{"compound": "YPdAu4", "space_group": "No. 160", "method": "r2SCAN", "volume [Å³ per atom]": 18.9}
{"compound": "Cs3RbCa2F9", "space_group": "No. 164", "method": "HSE06", "sizes of the largest moments within atomic spheres (F) [μB]": 0.16}